Calculated properties

| compound | symmetry | functional | remark | net magnetic moment [μB/atom] |
|---|---|---|---|---|
| Ba$_{2}$CdAs$_{2}$ | Ibam, No. 72 | r2SCAN+rVV10 | - | 0.00 |
| CuBS$_{2}$ | I$\bar{4}$2d, No. 122 | r2SCAN+rVV10 | - | 0.00 |
| RbScO2 | P63/mmc | r2SCAN+rVV10 | - | 0.00 |
| Li$_{2}$CeBr$_{4}$Cl$_{2}$ | C2/m, No. 12 | DFT-r2SCAN | - | 0.00 |
| tetragonal TlSe | I4/mcm | DFT-r2SCAN | - | 0.00 |
| LaYAg | Pnma, No. 62 | DFT-r2SCAN | - | 0.00 |
| BaCdTi$_{2}$O$_{6}$ | R$\bar{3}$, No. 148 | DFT-r2SCAN | - | 0.00 |
| LaRh$_{2}$Si | Cmcm, No. 63 | DFT-r2SCAN | - | 0.00 |
| MnCrTe$_{2}$ | P4$_{2}$/mmc, No. 131 | r2SCAN+rVV10 | - | 0.00 |
| Li3CuCl4 | Pm-3m | DFT-r2SCAN | - | 0.00 |
| MgZnO$_{2}$ | Pna2$_{1}$, No. 33 | DFT-r2SCAN | - | 0.00 |
| Ni$_{6}$Ga$_{7}$ | R$\bar{3}$, No. 148 | DFT-r2SCAN | - | 0.00 |
| Ge$_{3}$TeI$_{2}$Br$_{2}$ | Cm, No. 8 | r2SCAN+rVV10 | - | 0.00 |
| SeO$_{2}$ | P6$_{3}$/m, No. 176 | r2SCAN+rVV10 | - | 0.00 |
| zircon-type HoVO$_{4}$ | - | DFT-r2SCAN | 4f moments left out | 0.00 |
| LaSbS | P4/nmm, No. 129 | DFT-r2SCAN | - | 0.00 |
| CaGeSi | I4$_{1}$md, No. 109 | DFT-PBEsol | - | 0.00 |
| BaCaSi | P4/nmm, No. 129 | DFT-r2SCAN | - | 0.00 |
| Ba$_{2}$ZnO$_{3}$ | Cmcm, No. 63 | DFT-r2SCAN | - | 0.00 |
| RbTaOCl$_{4}$ | P2/c, No. 13 | r2SCAN+rVV10 | - | 0.00 |
| Ag$_{2}$CdO(CO$_{3}$) | Pmn2$_{1}$, No. 31 | r2SCAN+rVV10 | - | 0.00 |
| TlF | Fm$\bar{3}$m, No. 225 | optB86b-vdW | - | 0.00 |
| RbVB$_{2}$O$_{6}$ | Cc, No. 9 | DFT (LDA) | - | 0.00 |
| PbAlI5 | I-4 | r2SCAN+rVV10 | - | 0.00 |